First-principles data

According to PBE, SrCaNbTiO6 [F-43m] has a formation energy of -2.96 eV per atom. At the r2SCAN level, Ge4Si5C5 [Cm] shows a formation energy of 0.47 eV per atom. According to r2SCAN, Pd3Au2CuSn2 [Pmm2] has a formation energy of -0.25 eV per atom. At the PBEsol level, ordered In0.5Al0.5N [R3m] (remark: doubtful: it includes the strain energy of another functional's geometry) shows a formation energy of -0.61 eV per atom. At the MS2 level, MnFe2Ni9 [P4/mmm] (remark: doubtful: it includes the strain energy of another functional's geometry) shows a formation energy of -0.12 eV per atom. At the PBEsol level, RuPdSn8 [I-4c2] shows a formation energy of -0.21 eV per atom. At the PBEsol level, RhMnS4 [P21/c] shows a formation energy of -0.71 eV per atom. At the PBE level, Ga3As2Sb [P3m1] (remark: doubtful: it includes the strain energy of another functional's geometry) shows a formation energy of -0.25 eV per atom. At the PBE level, MgAl2As2 [R-3m] shows a formation energy of -0.37 eV per atom. At the PBEsol level, K6CSe [R-3m] shows a formation energy of 0.25 eV per atom. According to PBE, NbAg [Pm-3m] has a formation energy of 0.52 eV per atom. At the r2SCAN+rVV10 level, Ga3PAs2 [Imm2] shows a formation energy of -0.46 eV per atom.